* GaAs (gallium(III) arsenide), Te_{As} center, charge state +1: r²SCAN Te off-site displacement Δr 0.00 Å